Calculated properties

| Crystal | Space group | Functional | Result | lab value |
|---|---|---|---|---|
| NaInThBr₆ | P-31c | r2SCAN+rVV10 | electron DOS mass mde 32 m_0; effective density of states at the conduction band edge at room temperature 4.5e+21 cm⁻³; energy separation between the two lowest conduction bands 0.00 eV; hole effective mass 0.80 m_0; hole density-of-states effective mass 0.76 m_0; Nv at room temperature 1.7e+19 cm⁻³ | - |
| Fr₂SeO₃ | P-3m1 | r2SCAN+rVV10 | electron DOS mass mde 5.1 m_0; effective density of states at the conduction band edge at room temperature 2.9e+20 cm⁻³; energy separation between the two lowest conduction bands 0.20 eV; hole effective mass 2.7 m_0; hole density-of-states effective mass 5.1 m_0; Nv at room temperature 2.9e+20 cm⁻³ | - |
| SrHgPaBr₆ | P-31c | r2SCAN+rVV10 | electron DOS mass mde 14 m_0; effective density of states at the conduction band edge at room temperature 1.3e+21 cm⁻³; gap to the next-higher conduction band in the same spin channel 0.00 eV; absolute energy difference between the majority- and minority-spin conduction band edges 0.45 eV; hole density-of-states effective mass 10 m_0; Nv at room temperature 8.3e+20 cm⁻³ | - |
| CoSb(PO₄)₂ | P-1 | r2SCAN+U | electron DOS mass mde 1.8 m_0; effective density of states at the conduction band edge at room temperature 6.2e+19 cm⁻³; gap to the next-higher conduction band in the same spin channel 0.35 eV; hole effective mass 25 m_0; hole density-of-states effective mass 11 m_0; Nv at room temperature 8.9e+20 cm⁻³ | - |
| cation-ordered wurtzite Zn₃WN₄ | - | r²SCAN | electron DOS mass mde 1.4 m_0; effective density of states at the conduction band edge at room temperature 4.1e+19 cm⁻³; energy separation between the two lowest conduction bands 0.00 eV; hole effective mass 1.6 m_0; hole density-of-states effective mass 1.5 m_0; Nv at room temperature 4.4e+19 cm⁻³ | - |
| gallium(III) telluride | Cc | r2SCAN+rVV10 | electron DOS mass mde 0.54 m_0; effective density of states at the conduction band edge at room temperature 9.9e+18 cm⁻³; energy separation between the two lowest conduction bands 0.11 eV; hole effective mass 0.40 m_0; hole density-of-states effective mass 0.70 m_0; Nv at room temperature 1.5e+19 cm⁻³ | Ga2Te3 (α, cubic, F-43m): hole mass = 0.23 m_e |
| Ca3Ga2N4 | C2/c | r²SCAN | electron DOS mass mde 0.28 m_0; effective density of states at the conduction band edge at room temperature 3.7e+18 cm⁻³; energy separation between the two lowest conduction bands 0.26 eV; hole effective mass 0.80 m_0; hole density-of-states effective mass 0.95 m_0; Nv at room temperature 2.3e+19 cm⁻³ | - |
| Ti₃Pt₄Bi₂Sb₂ | I-42m | r²SCAN | electron DOS mass mde 0.59 m_0; effective density of states at the conduction band edge at room temperature 1.1e+19 cm⁻³; energy separation between the two lowest conduction bands 0.04 eV; hole effective mass 0.62 m_0; hole density-of-states effective mass 1.9 m_0; Nv at room temperature 6.4e+19 cm⁻³ | - |